1. AcNiSn (Pnma, No. 62), non-spin-polarized: DFT-r2SCAN rigidity modulus 29.4 GPa, elastic modulus (E) 76.3 GPa
2. GdV₂B₆ (Immm, No. 71): DFT-PBE heat of formation -0.69 eV/atom
3. KNbV2O8 (Pnma): r2SCAN+rVV10 crystal density 3.74 g/cm^3, formation energy ΔEcp relative to the most competing phases 20 meV atom⁻¹, cohesive energy 6.02 eV/atom
4. AgCu3S5 (P-6m2): r2SCAN+rVV10 average volume per atom 18.0 Å3/atom
5. NaReO₄ (sodium perrhenate) (I4₁/amd, No. 141): optB86b-vdW crystal density 4.87 g/cm^3; vs expt.: NaReO4 (I41/a): density 5.39 g/cm³
6. NaBaOs₂O₆ (P4/mmm, No. 123): DFT-r2SCAN bulk modulus B0 202 GPa
7. TlBiTe2 (R-3m): DFT-r2SCAN magnetization M 0.00 μB per atom
8. BaAgAs (P6̄m2, No. 187): DFT-HSE06 magnetization M 0.00 μB per atom